Simulation summary

reaction MoCp2Cl2* → Mo(cyclo[CCHCHCHCH])CpCl2* + H* on Mo(110) precovered with 9.1 NH per nm², 1.75 nm² cell; harmonic transition-state theory on r2SCAN+rVV10//rev-vdW-DF2 (remark: the same calculation in rev-vdW-DF2 missed its lab check on clean surfaces' barriers; the layer has a lower arrangement that the search missed; the layer rearranges into a higher form than its reference, and a lower one may exist; the barrier may be too low, as DFT didn't follow the whole path; any barrier to entering the layer is left out; may be too fast, as any rise to the separated fragments isn't counted); log₁₀ of the reaction probability per gas-surface collision at 300 °C, without blocking by the layer: 0.0
loss of one Cl atom from adsorbed RhCl(PF3)2 to the Rh(111) surface, leaving Rh(PF3)2* and Cl*, at a CH3 precoverage of 6.4 per nm², 1.57 nm² cell; harmonic transition-state theory on r2SCAN+rVV10//rev-vdW-DF2 (remark: the same calculation in rev-vdW-DF2 missed its lab check on clean surfaces' barriers; the saddle has no imaginary mode on a rigid slab; any barrier to entering the layer is left out; the slab's lower magnetic state isn't used; may be too fast, as any rise to the separated fragments isn't counted); log₁₀ of the reaction probability per gas-surface collision at 300 °C, without blocking by the layer: 0.0
reaction Ru(CH2CHCHCH2)(PhEt)* → Ru(cyclo[C(CHCH3)CHCHCHCHCH])(CH2CHCHCH2)* + H* on Ru(0001), PhEt: ethylbenzene; harmonic transition-state theory on rev-vdW-DF2 (remark: this method missed its lab check on barriers; the barrier may be far too high, as the path may not begin at the reactant's lowest pose); log10 γ at 300 °C, γ = reaction probability per gas-surface collision: 0.0
reaction Ir(EtCp)(cod)* → Ir(EtCp)* + cod* on Ir(111) precovered with 3.7 NH per nm², 1.61 nm² cell, cod: 1,5-cyclooctadiene; harmonic transition-state theory on RPBE//rev-vdW-DF2 (remark: the layer has a lower arrangement that the search missed; the search may have missed a lower arrangement of the layer; only an estimate, as no saddle converged; may be too fast, as any rise to the separated fragments isn't counted; DFT didn't follow the whole path); log₁₀ of the reaction probability per gas-surface collision at 300 °C, without blocking by the layer: -35.6
reaction H2* → 2 H* on Cl-precovered (9.9 nm⁻²), Si-terminated CoSi2(111), 1.12 nm² cell; harmonic transition-state theory on r2SCAN+rVV10//rev-vdW-DF2 (remark: the same calculation in rev-vdW-DF2 missed its lab check on clean surfaces' barriers; the layer has a lower arrangement that the search missed; the barrier may be too high, as the path starts above the reactants' lowest state; the surface itself rearranges; counts from the reactant's rearranged layer; the top may be too high, as its layer is in a higher form than the reactant's; may include a further rebuilding of the surface; DFT didn't follow the whole path); log₁₀ of the reaction probability per gas-surface collision at 300 °C, without blocking by the layer: -15.2
the reaction Mo(C6H6)2* → Mo(cyclo[CCHCHCHCHCH])(C6H6)* + H* on Si-terminated tetragonal MoSi2(112) precovered with 4.8 I per nm², 1.65 nm² cell; harmonic transition-state theory on RPBE//rev-vdW-DF2 (remark: the surface itself rearranges; the layer rearranges into a higher form than its reference, and a lower one may exist; any barrier to entering the layer is left out; only an estimate, as no saddle converged; may be too fast, as any rise to the separated fragments isn't counted); log₁₀ of the reaction probability per gas-surface collision at 300 °C, without blocking by the layer: -29.4